Calculated properties

1. Ta(110) on TiB(101) (FeB structure): r²SCAN+rVV10 work of separation 5.62 J/m², work of adhesion (at most twice the metal's surface energy) 5.62 J/m², contact angle 15 degrees, spacing 1.63 Å
2. 3C-SiC(001) with a ZrGa overlayer: r²SCAN with HSE06 band edges (remark: this method failed its lab check) electron barrier 0.52 eV, hole barrier 1.70 eV
3. Pb(001) on N-ended MoN(11−20) (δ-MoN structure): r²SCAN+rVV10 work of separation 0.63 J/m², work of adhesion (at most twice the metal's surface energy) 0.63 J/m², contact angle 70 degrees, spacing 1.94 Å
4. crystalline Zr₃WN₄ in contact with Al₂O₃, with 4.5 O/nm² at the interface: DFT (r2SCAN) (remark: a learned potential made the glass; this method failed its lab check) effective work function 4.284 eV
5. Ge(111) with a Nb₃Ge overlayer: DFT (r2SCAN) interface energy 0.64 J/m²
6. PtSeS on WSSe: HSE06 with r²SCAN's spin-orbit shift calculated lower sheet's gap 1.904 eV, calculated upper sheet's gap 2.111 eV
7. tetragonal AlGaAs₂(100) [zincblende (110)]/zircon-type NbBO₄(100) interface: r²SCAN+rVV10 with HSE06 band edges valence offset (film less substrate) 3.39 eV, conduction offset (film less substrate) 0.83 eV
8. orthorhombic ZnCl₂(010)/cubic ZnTe(110) junction: r²SCAN+rVV10 work of separation 0.41 J/m², shortest distance across 2.33 Å, interface dipole 1.25 eV